Task: estimate the r²SCAN result for Sn$_{2}$GeSi (space group I-42d, No. 122).
Answer: bulk modulus 59 GPa

Task: estimate the r²SCAN+rVV10 result for C$_{4}$H$_{9}$NO$_{3}$ (space group P2$_{1}$2$_{1}$2$_{1}$, No. 19).
Answer: electron mass (along c) 8.6 m_e, electron mass (along a) 12 m_e and electron mass (along b) 21 m_e

Task: estimate the r²SCAN result for LaRuZn (space group P2$_{1}$/c, No. 14).
Answer: electrons per atom (filled shells, La 5d) 2.3, band centre from the Fermi level (filled shells, La 5d) -2.21 eV, electrons per atom (filled shells, La 4f) 0.2, band centre from the Fermi level (filled shells, La 4f) -1.49 eV, electrons per atom (filled shells, Ru 4d) 7.6 and band centre from the Fermi level (filled shells, Ru 4d) -1.91 eV

Task: estimate the r²SCAN result for Pd$_{2}$ZnAl (space group Fm-3m, No. 225).
Answer: electrons per atom (filled shells, Pd 4d) 9.5, band centre from the Fermi level (filled shells, Pd 4d) -3.74 eV, electrons per atom (filled shells, Zn 3d) 10, band centre from the Fermi level (filled shells, Zn 3d) -7.70 eV, electrons per atom (filled shells, Al 3p) 2.5 and band centre from the Fermi level (filled shells, Al 3p) -3.93 eV